First-principles data

At the optB88-vdW//rev-vdW-DF2 level, the reaction CH3NHCH* → CH3NHC* + H* on Ru(10-11) (remark: the same calculation in rev-vdW-DF2 missed its lab check) shows an activation energy from the adsorbed reactant of 0.43 eV.
According to RPBE//rev-vdW-DF2, the reaction MoCpCl2* → MoCpCl* + Cl* on Mo(110) (remark: the saddle has no imaginary mode on a rigid slab; the saddle is mainly another motion than the bond's breaking) has an activation energy from the adsorbed reactant of 0.19 eV.
At the r2SCAN+rVV10//rev-vdW-DF2 level, CH$_3$C(C)(CH$_3$)NH$_2$* → CH$_3$C(CH$_3$)NH$_2$* + C* on Rh(111) (remark: the same calculation in rev-vdW-DF2 missed its lab check; the barrier may be too low, as DFT didn't follow the whole path; the slab's lower magnetic state isn't used) shows an activation energy from the adsorbed reactant of 1.19 eV.